Calculated properties

Q: What does r²SCAN+rVV10 give for Cs2Bi2O5 (Imma) (remark: without spin-orbit coupling)?
A: The computed band gap is 0.00 eV.

Q: What does HSE06 give for GeSi2O6 (C2)?
A: The computed band gap is 6.81 eV.

Q: What does HSE06 give for PtS (P42/mmc)?
A: The computed band gap is 1.66 eV.
Experiment gives PtS (P42/mmc) a band gap of 0.64 eV (tetragonal, B17, polycrystal, thermal gap, p-type).

Q: What does r²SCAN give for MnPd2As (Fm-3m)?
A: The computed band gap is 0.00 eV.